Calculated properties

Calculations on an In atom (bonded to 5 O; to 6 O without the defect; 3.73 Å from the defect) at an O vacancy (charge +2; the missing O was bonded to 2 In and 1 Ga; nearest metals Ga at 2.0 Å, In at 2.3 Å, In at 2.6 Å, Ga at 2.9 Å and Ga at 3.7 Å) in amorphous In-Ga oxide (In:Ga = 2:1) with HSE06 on r2SCAN geometries (remark: such values missed their lab check, which had only other elements; a learned potential made the glass) yield an indium-115 quadrupolar coupling C_Q of 304 MHz.

Calculations on an In atom (bonded to 5 O and 1 H; to 6 O without the defect; 2.12 Å from the defect) at an O vacancy holding one H (charge +1; as H on metal; the missing O was bonded to 4 In; nearest metals In at 2.2 Å, In at 2.3 Å, In at 2.3 Å, In at 2.4 Å and In at 3.6 Å) in non-crystalline In-Ga oxide of metal composition In:Ga = 3:1 with LAK on r2SCAN geometries (remark: such values missed their lab check, which had only other elements; a learned potential made the glass; the sign means little, as η is near 1) yield an indium-115 quadrupolar coupling C_Q of -244 MHz.

Calculations on an In atom (bonded to 6 O at 2.05 to 2.40 Å) in a-InGaZnO (In:Ga:Zn = 3:1:1) (melt-quench model no. 6, without defects) with r2SCAN with semicore states (remark: such values missed their lab check, which had only other elements; a learned potential made the glass) yield an indium-115 quadrupolar coupling C_Q of -212 MHz.

Calculations on an In atom (bonded to 4 O; to 5 O without the defect; 3.54 Å from the defect) at an O vacancy holding two H (charge +2; as one H on metal and a hydroxyl; the missing O was bonded to 1 In, 1 Ga and 1 Zn; nearest metals Ga at 1.7 Å, In at 2.3 Å, Zn at 2.4 Å, In at 3.3 Å and Zn at 3.4 Å) in a-InGaZnO (In:Ga:Zn = 2:1:2) with LAK on r2SCAN geometries (remark: such values missed their lab check, which had only other elements; a learned potential made the glass) yield an indium-115 quadrupolar coupling C_Q of 269 MHz.

Calculations on an In atom (bonded to 5 O at 2.03 to 2.32 Å) (the higher in coupling of 2 such) in non-crystalline In-Ga oxide of metal composition In:Ga = 1:1 (melt-quench model no. 7, without defects) with r2SCAN with semicore states (remark: such values missed their lab check, which had only other elements; a learned potential made the glass) yield an indium-115 quadrupolar coupling C_Q of 181 MHz.

Calculations on an In atom (neighbours O at 2.12, 2.18, 2.21, 2.25 and 2.26 Å; H at 1.95 Å; nearest metal In at 3.10 Å; 1.95 Å from the defect) at an O vacancy holding one H (charge +1; as H on metal; the missing O was bonded to 4 In; nearest metals In at 2.0 Å, In at 2.0 Å, In at 2.3 Å, In at 3.6 Å and In at 3.6 Å) in a-InGaZnO (In:Ga:Zn = 5:1:3) with HSE06 on r2SCAN geometries (remark: such values missed their lab check, which had only other elements; a learned potential made the glass) yield an indium-115 quadrupolar coupling C_Q of 89 MHz and an asymmetry parameter η of the electric field gradient tensor of 0.56.

Calculations on an In atom (bonded to 5 O; 2.88 Å from the defect) at interstitial H (charge -1; as H on metal; nearest metals In at 1.9 Å, In at 2.7 Å, In at 2.9 Å, In at 3.1 Å and In at 3.2 Å) in amorphous In2O3 with HSE06 on r2SCAN geometries (remark: such values missed their lab check, which had only other elements; a learned potential made the glass; usually not the lowest form at this charge) yield an indium-115 quadrupolar coupling C_Q of -217 MHz.

With HSE06 on r2SCAN geometries, we obtain for an In atom (bonded to 5 O; to 6 O without the defect; 2.52 Å from the defect) at an O vacancy (charge +2; the missing O was bonded to 4 In; nearest metals In at 2.3 Å, In at 2.5 Å, In at 2.7 Å, In at 2.8 Å and Zn at 3.1 Å) in amorphous In-Zn oxide (In:Zn = 1:1) (remark: such values missed their lab check, which had only other elements; a learned potential made the glass; includes a lasting rearrangement of the glass; the sign means little, as η is near 1) an indium-115 quadrupolar coupling C_Q of -192 MHz.

Calculations on an In atom (bonded to 4 O; to 5 O without the defect; 2.44 Å from the defect) at an O vacancy holding one H (charge +1; as H on metal; the missing O was bonded to 2 In and 2 Ga; nearest metals Ga at 1.9 Å, Ga at 2.2 Å, In at 2.4 Å, In at 2.4 Å and Zn at 3.5 Å) in a-InGaZnO (In:Ga:Zn = 2:3:1) with HSE06 on r2SCAN geometries (remark: such values missed their lab check, which had only other elements; a learned potential made the glass) yield an indium-115 quadrupolar coupling C_Q of 424 MHz.

With LAK on r2SCAN geometries, we obtain for an In atom (bonded to 4 O; to 5 O without the defect; 2.61 Å from the defect) at an O vacancy (charge 0; the missing O was bonded to 2 In and 1 Ga; nearest metals In at 1.7 Å, Ga at 1.8 Å, In at 2.6 Å, Zn at 3.7 Å and Ga at 3.8 Å) in a-InGaZnO (In:Ga:Zn = 10:1:1) (remark: such values missed their lab check, which had only other elements; a learned potential made the glass) an indium-115 quadrupolar coupling C_Q of -306 MHz.

Calculations on an In atom (neighbours O at 2.09, 2.11, 2.13 and 2.14 Å; nearest metal Zn at 3.11 Å; 2.34 Å from the defect) at an O vacancy (charge +2; the missing O was bonded to 1 In, 1 Ga and 1 Zn; nearest metals In at 2.3 Å, Zn at 2.7 Å, Zn at 2.7 Å, Ga at 3.2 Å and Ga at 3.4 Å) in a-InGaZnO (In:Ga:Zn = 4:2:3) with r2SCAN (remark: such values missed their lab check, which had only other elements; a learned potential made the glass; includes a lasting rearrangement of the glass; the sign means little, as η is near 1) yield an indium-115 quadrupolar coupling C_Q of 206 MHz and an asymmetry parameter η of the electric field gradient tensor of 0.92.

Calculations on an In atom (bonded to 5 O; 3.59 Å from the defect) at interstitial H (charge -1; as a hydroxyl; nearest metals Ga at 2.3 Å, In at 2.3 Å, In at 2.6 Å, In at 2.9 Å and Ga at 2.9 Å) in a-InGaZnO (In:Ga:Zn = 3:2:1) with HSE06 on r2SCAN geometries (remark: such values missed their lab check, which had only other elements; a learned potential made the glass; it may ionize in a larger cell; metals trap two of the electrons, and in HSE06 such forms are almost never as stable as charge +1) yield an indium-115 quadrupolar coupling C_Q of 164 MHz.

With HSE06 on r2SCAN geometries, we obtain for an In atom (bonded to 5 O; 3.37 Å from the defect) at interstitial H (charge +1; as a hydroxyl; nearest metals In at 2.6 Å, In at 2.6 Å, In at 2.6 Å, In at 2.8 Å and In at 3.4 Å) in non-crystalline In-Zn oxide of metal composition In:Zn = 5:1 (remark: such values missed their lab check, which had only other elements; a learned potential made the glass; the sign means little, as η is near 1) an indium-115 quadrupolar coupling C_Q of -202 MHz.

With r2SCAN, we obtain for an In atom (bonded to 5 O; to 4 O without the defect; 3.99 Å from the defect) at an O vacancy with one H 2.6 Å away (charge -1; as H on metal; the missing O was bonded to 2 In and 2 Zn; the metals nearest to the vacant site are Zn at 1.6 Å, In at 1.9 Å, In at 2.1 Å, Zn at 2.5 Å and Zn at 3.5 Å) in a-InGaZnO (In:Ga:Zn = 2:1:1) (remark: such values missed their lab check, which had only other elements; a learned potential made the glass; metals trap two of the electrons, and in HSE06 such forms are almost never as stable as charge +1) an indium-115 quadrupolar coupling C_Q of 240 MHz and an asymmetry parameter η of the electric field gradient tensor of 0.61.

With HSE06 on r2SCAN geometries, we obtain for an In atom (bonded to 5 O; 3.93 Å from the defect) at an O vacancy (charge +2; the missing O was bonded to 1 In and 2 Ga; nearest metals Ga at 2.1 Å, In at 2.1 Å, Ga at 2.2 Å, Ga at 2.6 Å and Ga at 3.4 Å) in non-crystalline In-Ga oxide of metal composition In:Ga = 1:2 (remark: such values missed their lab check, which had only other elements; a learned potential made the glass) an indium-115 quadrupolar coupling C_Q of -243 MHz.

Calculations on an In atom (with a share of the trapped electrons; neighbours O at 2.10, 2.16 and 2.24 Å; nearest metal Ga at 2.64 Å; 1.35 Å from the defect) at an O vacancy (charge 0; the missing O was bonded to 1 In and 2 Ga; nearest metals In at 1.4 Å, Ga at 1.5 Å, Ga at 2.5 Å, In at 3.4 Å and Ga at 3.6 Å) in non-crystalline In-Ga oxide of metal composition In:Ga = 1:5 with r2SCAN (remark: such values missed their lab check, which had only other elements; a learned potential made the glass) yield an indium-115 quadrupolar coupling C_Q of 313 MHz and an asymmetry parameter η of the electric field gradient tensor of 0.79.